crystal & case & theory & remark & log10 of the rate constant of the reaction from the adsorbed state in s⁻¹ (250 °C) \\
\hline
amorphous Si3N4 with 4.3×10¹⁴ cm⁻² NH2 and 4.3×10¹⁴ cm⁻² NH & reaction N-H* + Ru(tmm)(CO)3 → N-Ru(CO)3(tmm·H)* (Ru(tmm)(CO)3 = tricarbonyl(trimethylenemethane)ruthenium) at a full inhibitor layer of acetylacetone (enol) (bound by Hacac + NH2* → C5H7O2* + NH3; 3.4 per nm²), 1.16 nm² supercell, gas pressure 10 Pa & transition-state theory on ωB97M-V//r2SCAN+rVV10 & not checked against measurements; from a constrained structure, not a true saddle; its edge-sharing tetrahedra may be unusually reactive; one patch of a glass that a learned potential made; the slab has a lower form; with estimated vibrations & -24.8 \\
amorphous SiO2 surface bearing 4.1 OH groups per nm² & reaction [C11H19O2]* + HfCp(NMe2)3 → NMe2* + [C11H19O2]Hf(C5H5)(NMe2)2* (HfCp(NMe2)3 = (cyclopentadienyl)tris(dimethylamido)hafnium) at a full inhibitor layer of 2,2,6,6-tetramethyl-3,5-heptanedione (enol) (bound by Hthd + OH* → C11H19O2* + H2O; 1.4 per nm²), less one molecule per cell,, 1.45 nm² supercell, gas pressure 10 Pa & transition-state theory on HSE06-D3(BJ)//r2SCAN+rVV10 & not checked against measurements; an unconfirmed saddle; one patch of a glass that a learned potential made; the slab has a lower form; with estimated vibrations & -21.5 \\
amorphous Al2O3 surface bearing 7.2 OH groups per nm² & reaction [C2H5O]* + HfCl4 → Cl* + [C2H5O]HfCl3 at a full inhibitor layer of ethanol (bound by EtOH + OH* → C2H5O* + H2O; 5.4 per nm²), less one molecule per cell,, 1.11 nm² supercell, gas pressure 10 Pa & transition-state theory on ωB97M-V//r2SCAN+rVV10 & not checked against measurements; from a constrained structure, not a true saddle; one patch of a glass that a learned potential made; the products lie above the transition state; the slab has a lower form; with estimated vibrations & 2.5 \\
amorphous HfO2 surface bearing 6.7 OH groups per nm² & reaction [C4H12NSi]* + Ru(tmm)(CO)3 → [C4H12NSi]Ru(tmm)(CO)2* + CO (Ru(tmm)(CO)3 = tricarbonyl(trimethylenemethane)ruthenium) at a full inhibitor layer of bis(dimethylamino)dimethylsilane (bound by SiMe2(NMe2)2 + H* → SiC4H12N* + C2H7N; 1.7 per nm²), 1.19 nm² supercell, gas pressure 10 Pa & transition-state theory on ωB97M-V//r2SCAN+rVV10 & not checked against measurements; an unconfirmed saddle; one patch of a glass that a learned potential made; with estimated vibrations & -4.8 \\